Calculated properties

| Formula | Case | Theory | Remark | Result |
|---|---|---|---|---|
| polar orthorhombic (Pca21) ZrO2 with Si on 6.25% of the cation sites | (001) film at -2% biaxial strain, one quasi-random Zr30Si2O64 cell, single domain, axis 1 the long one and 3 along the polarization as counted from fluorite | r2SCAN | not checked against measurements | elastic constant C11 351 GPa; elastic constant C22 389 GPa; elastic constant C33 410 GPa; elastic constant C23 144 GPa; elastic constant C13 116 GPa; elastic constant C12 155 GPa |
| wurtzite polymorph of AlN | stress-free, single domain | LDA | - | elastic constant C11 396 GPa; elastic constant C12 144 GPa; elastic constant C13 112 GPa; elastic constant C33 371 GPa; elastic constant C44 116 GPa |
| w-Al$_{0.67}$Sc$_{0.33}$N:B with B at 8.33% of cation sites | (0001) film at +1% biaxial strain, one quasi-random Al28Sc16B4N48 cell, single domain | r2SCAN+rVV10 | not checked against measurements | elastic constant C11 295 GPa; elastic constant C12 145 GPa; elastic constant C13 124 GPa; elastic constant C33 181 GPa; elastic constant C44 106 GPa |
| Ca-Si co-doped wurtzite Al$_{0.67}$Sc$_{0.33}$N with 4.17% Ca and 4.17% Si on the cation sites | stress-free, one quasi-random Al28Sc16Si2Ca2N48 cell, single domain | HSE06 | not checked against measurements | elastic constant C11 293 GPa; elastic constant C12 142 GPa; elastic constant C13 131 GPa; elastic constant C33 207 GPa; elastic constant C44 96 GPa |
| wurtzite AlN with Mg on 6.25% of the cation sites and compensating vacancies on 2.08% of the N sites | stress-free, one quasi-random Al45Mg3N47 cell, single domain | r2SCAN | not checked against measurements | elastic constant C11 370 GPa; elastic constant C12 132 GPa; elastic constant C13 103 GPa; elastic constant C33 338 GPa; elastic constant C44 112 GPa |
| w-GaN:Lu with Lu at 33.3% of cation sites | (0001) film at -1% biaxial strain, one quasi-random Ga32Lu16N48 cell, single domain | r2SCAN+rVV10 | not checked against measurements | elastic constant C11 268 GPa; elastic constant C12 141 GPa; elastic constant C13 125 GPa; elastic constant C33 244 GPa; elastic constant C44 65 GPa |
| polar orthorhombic (Pca2_1) HfO$_{2}$, Sn on 3.12% of cation sites, uncompensated O vacancies on 1.56% of O sites | stress-free, one quasi-random Hf31SnO63 cell, single domain, axis 1 the long one and 3 along the polarization as counted from fluorite | r2SCAN+rVV10 | not checked against measurements | elastic constant C11 388 GPa; elastic constant C22 392 GPa; elastic constant C33 390 GPa; elastic constant C23 126 GPa; elastic constant C13 109 GPa; elastic constant C12 143 GPa |
| w-AlN:Lu with Lu at 8.33% of cation sites | (0001) film at +2% biaxial strain, one quasi-random Al44Lu4N48 cell, single domain | PBEsol | not checked against measurements | elastic constant C11 315 GPa; elastic constant C12 115 GPa; elastic constant C13 112 GPa; elastic constant C33 253 GPa; elastic constant C44 112 GPa |
| Zn-Hf co-doped wurtzite Al$_{0.75}$Sc$_{0.25}$N with 8.33% Zn and 8.33% Hf on the cation sites | stress-free, one quasi-random Al28Sc12Hf4Zn4N48 cell, single domain | r2SCAN+rVV10 | not checked against measurements | elastic constant C11 299 GPa; elastic constant C12 147 GPa; elastic constant C13 134 GPa; elastic constant C33 207 GPa; elastic constant C44 95 GPa |
| wurtzite GaN with Lu on 8.33% of the cation sites | (0001) film at +3% biaxial strain, one quasi-random Ga44Lu4N48 cell, single domain | r2SCAN | not checked against measurements | elastic constant C11 282 GPa; elastic constant C12 94 GPa; elastic constant C13 92 GPa; elastic constant C33 287 GPa; elastic constant C44 95 GPa |
| Hf$_{0.5}$Zr$_{0.5}$O$_{2}$:Be (Pca2₁, 3.12% cation-site substitution, 1.56% of O sites vacant for charge balance) | (001) film at +2% biaxial strain, one quasi-random Zr16Hf15BeO63 cell, single domain, axis 1 the long one and 3 along the polarization as counted from fluorite | LDA | not checked against measurements | elastic constant C11 306 GPa; elastic constant C22 366 GPa; elastic constant C33 339 GPa; elastic constant C23 112 GPa; elastic constant C13 95 GPa; elastic constant C12 104 GPa |
| polar orthorhombic (Pca21) HfO2 with Ca on 3.12% of the cation sites and compensating vacancies on 1.56% of the O sites | (001) film at -3% biaxial strain, one quasi-random Hf31CaO63 cell, single domain, axis 1 the long one and 3 along the polarization as counted from fluorite | LDA | not checked against measurements | elastic constant C11 485 GPa; elastic constant C22 402 GPa; elastic constant C33 447 GPa; elastic constant C23 168 GPa; elastic constant C13 170 GPa; elastic constant C12 235 GPa |